Within r2SCAN+rVV10, monoclinic Ga2S2Te (space group Cc) (at 600 K) is found to have a frequency below which heat is carried in 100 nm grains (50%) of 40 cm-1 and a frequency below which heat is carried in 100 nm grains (90%) of 74 cm-1.
Within r2SCAN + SOC, holes in NaCl-type scandium monobismuthide (remark: The undoped crystal's own electrons and holes change the coefficient by 10 μV/K or more up to 10²¹ per cm³ at 300 K, up to 10²¹ at 600 K and up to 10²¹ at 900 K, and the second set's often at heavier doping and lower temperature too. Those values, of which some even have their sign reversed, hang on the overlap, and on giving electrons and holes the same relaxation time. r2SCAN can close a real gap. HSE06 gives these bands no gap) is found to have a Seebeck coefficient at 300 K (doping 1e+18 per cm³) of -6 μV/K, a Seebeck coefficient at 300 K (doping 1e+19 per cm³) of -6 μV/K, a Seebeck coefficient at 300 K (doping 1e+20 per cm³) of -5 μV/K and a Seebeck coefficient at 300 K (doping 1e+21 per cm³) of -3 μV/K.